ZrCp(NMe2)3 adsorbed on bare hexagonal La2O3(0001) (coverage 0.83 per nm², intact) was studied in HSE06-D3//r2SCAN+rVV10 (remark: not checked against measurements), where its E_ads (negative for stable adsorption) equals -2.84 eV. CH3(ad) on an Ir(211) slab preloaded with 1.6 C5H4Et groups per nm² (cell cross-section 1.82 nm^2) was studied in optB88-vdW//rev-vdW-DF2 (remark: the same calculation in rev-vdW-DF2 missed its lab check on clean surfaces), where its adsorption energy (negative values indicate binding) equals -2.51 eV. SiF4 on C-type (bixbyite) Y2O3(111) after fluorination to 3.1 bridging F per square nanometre (0.52 intact molecules per nm²) was studied in rev-vdW-DF2//r2SCAN+rVV10 (remark: not checked against measurements), where its E_ads (negative for stable adsorption) equals -1.80 eV. Ru(PF3)5 on the (0001) surface of ruthenium precovered with 1.9 PF3 species per nm² (cell cross-section 1.59 nm^2) was studied in optB88-vdW//rev-vdW-DF2 (remark: the same calculation in rev-vdW-DF2 missed its lab check on clean surfaces), where its adsorption energy (negative values indicate binding) equals -0.99 eV and its adsorption energy penalty vs. the clean surface (positive = weaker binding) equals -0.25 eV.